We ran LDA on cadmium mercury sulfide (Cd₅Hg₃S₈) (P3m1) (P3m1 site ordering, fraction of unlike pairs = 12%) and found that its relative energy taking the P3m1 atomic ordering with 25% unlike-species pairs as zero is -0.666 meV atom⁻¹.
We ran LDA on Sn3SSe3Te2 (P3m1) (P3m1 order with 0% unlike pairs) (remark: doubtful: it includes the strain energy of another functional's geometry) and found that its relative energy taking the P3m1 atomic ordering with 25% unlike-species pairs as zero is 0.433 meV atom⁻¹.
When scandium bismuth antimonide (Sc₂BiSb) (P6₃/mmc) is calculated with HSE06 (remark: doubtful: it includes the strain energy of another functional's geometry), the relative energy taking the P3m1 atomic ordering with 25% unlike-species pairs as zero is -5.055 meV atom⁻¹.
We ran r2SCAN on Ga₂PSb (P3m1) (P3m1 site ordering, fraction of unlike pairs = 50%) and found that its relative energy taking the P3m1 atomic ordering with 25% unlike-species pairs as zero is 3.764 meV atom⁻¹.
We ran PET-OMAD-S (machine-learned potential) on GaAlN2 (P3m1) (P3m1 order with 50% unlike pairs) and found that its relative energy taking the P3m1 atomic ordering with 25% unlike-species pairs as zero is -0.060 meV atom⁻¹.
When In₂NP (P3m1) (P3m1 site ordering, fraction of unlike pairs = 12%) is calculated with PBEsol, the relative energy taking the P3m1 atomic ordering with 25% unlike-species pairs as zero is -9.853 meV atom⁻¹.